DFT results

Calculations on Ge$_{2}$InSbTe$_{5}$ [R3m] (lattice parameters set to Ge$_{2}$BiSbTe$_{5}$ values) with rev-vdW-DF2 yield a density of states within about 0.2 eV of the Fermi level of 0.263 states/eV per atom.

With vdW-DF-C09, we obtain for WTiO$_{4}$ [P-6m2] (remark: doubtful) a density of states within about 0.2 eV of the Fermi level of 0.135 states/eV per atom.

With GGA-PBE, we obtain for yttrium nickel borocarbide (YNi$_{2}$B$_{2}$C) [I4/mmm] (+1% (001) biaxial strain) a density of states within about 0.2 eV of the Fermi level of 0.470 states/eV per atom, an energy relative to the unstrained cell of 1.619 meV/atom and a mean in-plane stress, positive in tension of 2.532 GPa.

With DFT-LDA, we obtain for GeP$_{2}$Te$_{4}$ [I-4m2] (under 4 GPa pressure) (remark: doubtful) a density of states within about 0.2 eV of the Fermi level of 0.526 states/eV per atom.

With TPSS, we obtain for B2 ZrCu a density of states within about 0.2 eV of the Fermi level of 1.370 states/eV per atom and a mean Fermi velocity of 2.998 10⁵ m/s.

With GGA-PBEsol, we obtain for TiIr$_{2}$Al [P4/mmm] (lattice parameters set to TiCo$_{2}$Al values) a density of states within about 0.2 eV of the Fermi level of 0.801 states/eV per atom and a mean Fermi velocity of 3.183 10⁵ m/s.

Calculations on Li2AgSn [F-43m] with AM05 yield a density of states within about 0.2 eV of the Fermi level of 0.270 states/eV per atom and a mean Fermi velocity of 9.984 10⁵ m/s.

Calculations on rock-salt zirconium monoboride [Fm-3m] with GGA-PBE yield a density of states within about 0.2 eV of the Fermi level of 0.594 states/eV per atom, a mean Fermi velocity of 6.364 10⁵ m/s, a shear modulus (Hill average) of 83.34 GPa, a Young's modulus (Hill average) of 213.1 GPa, an elastic constant C11 of 360.6 GPa and an elastic constant C12 of 60.59 GPa.